First-principles data

| Crystal | Case | Method | Remark | Result |
|---|---|---|---|---|
| one Au atom adsorbed on the (0001) face of Ru whose fcc hollows are saturated with H | non-reacted adsorption configuration | DFT-PBEsol | the same calculation in r2SCAN+rVV10 missed its lab check; rests on an intact structure that is metastable against reacting with the surface | adsorption energy relative to the isolated gas-phase atom (positive = exothermic) 2.27 eV |
| bare anatase TiO2(101) | surface Ti atom (bonded to 7 O; 1.4 Å below the adsorbate-free surface's top heavy atom) beside reacted F2 (split into 2 × F (on Ti)), coverage 0.86 per nm² | HSE06 ΔSCF on r2SCAN+rVV10 geometries | its lab check passed, but had no case like this; its calibration, in a metal, may not carry over; other products may be lower; less sure for a transition metal in a compound | Ti 2p3/2 BE (vs. E_vac of the adsorbate-free surface, one-point calibration to experiment) 463.79 eV |
| initially bare Al(111), after adsorbing 7.3 H per nm² | reaction 1/2 H2(g) → H(surface), 0.83 nm² cell | RPBE//r2SCAN+rVV10 | r2SCAN+rVV10 missed its lab check; a rebuilt layer, which a real surface needn't reach | mean reaction energy between zero coverage and this coverage 0.20 eV; average ΔE of reaction over the coverage range from 4.8 per nm² to the present coverage 0.08 eV |
| gaseous InMe2(OH)⁻ | doublet, anion of: hydroxodimethylindium | ωB97X-D3(BJ) | - | energy of zero-point vibrations 2.214 eV |